DFT results

formula	functional	remark	E_ads (vs. isolated atom, negative = bound) [eV]
single tantalum atom on the (111) face of rhodium	DFT (PBEsol)	the same calculation in r2SCAN+rVV10 missed its lab check on metal adatoms	-8.699
Ga monomer on bare InAs(110)	DFT (PBEsol)	the same calculation in r2SCAN+rVV10 missed its lab check on metal adatoms	-2.247
a single W adatom on Mo(110) with Mg in a quarter of its top layer	DFT (PBEsol)	the same calculation in r2SCAN+rVV10 missed its lab check on metal adatoms; the added element's arrangement is assumed	-7.490
single adsorbed cobalt atom on (110)-oriented copper strained 1.5% in biaxial tension	r²SCAN+rVV10	this method missed its lab check on metal adatoms; the adatom is metastable, as it's lower once it enters or rearranges the surface	-3.798
single adsorbed titanium atom on (111)-oriented platinum strained 1.5% in biaxial tension	DFT (PBEsol)	the same calculation in r2SCAN+rVV10 missed its lab check on metal adatoms	-7.507
a single O adatom on Ru(10-10)	DFT (PBEsol)	not checked against measurements	-6.303
Ag/Si(100)-p(2×2) (single adatom, clean surface with buckled dimers)	DFT (PBEsol)	the same calculation in r2SCAN+rVV10 missed its lab check on metal adatoms	-2.673
single Ni atom adsorbed on Ir(111) at a biaxial strain of −3%	RPBE	the same calculation in r2SCAN+rVV10 missed its lab check on metal adatoms	-3.471
single bismuth atom on the (110) face of tantalum	RPBE	the same calculation in r2SCAN+rVV10 missed its lab check on metal adatoms	-3.671
single fluorine atom on the (110) face of silver	DFT (PBEsol)	not checked against measurements	-3.958
Bi monomer on bare ZrN(100)	rev-vdW-DF2	the same calculation in r2SCAN+rVV10 missed its lab check on metal adatoms; the program warned about an electronic state	-3.047
a single Ta adatom on bare CoSi2(111), ending in a Si-Co-Si trilayer	r²SCAN+rVV10	this method missed its lab check on metal adatoms	-8.658